Calculated properties

Crystal; Symmetry; Method; Remark; ΔH_mix relative to MgO (Fm-3m) and CdO (Fm-3m) [meV atom⁻¹]
cubic ordered Mg0.75Cd0.25O; No. 221; PET-OMat-S (machine-learned potential); -; 127.3
cubic ordered Mg0.25Cd0.75O; No. 221; PBE+D3(BJ); doubtful: it includes the strain energy of another functional's geometry; 94.53
tetragonal ordered Mg0.5Cd0.5O; No. 123; DFT-PBE; doubtful: it includes the strain energy of another functional's geometry; 131.0